DFT (r2SCAN) run on amorphous gallium zinc oxide with an atomic Ga:Zn ratio of 1:1, O atom (bonded to 1 Ga and 2 Zn; 3.65 Å from the defect) at interstitial H (charge +1; as a hydroxyl; nearest metals Zn at 2.3 Å, Zn at 2.3 Å, Ga at 2.4 Å, Zn at 2.5 Å and Ga at 3.0 Å) (remark: not checked against measurements; a learned potential made the glass; without the cell's charged background, about 0.2 eV higher per unit of positive charge; with the core hole its sign may differ) finished: initial-state O 1s binding-energy shift (relative to its element's mean in the defect-free film) = -0.12 eV, initial-state O 1s binding-energy shift (relative to the same atom without the defect) = 0.15 eV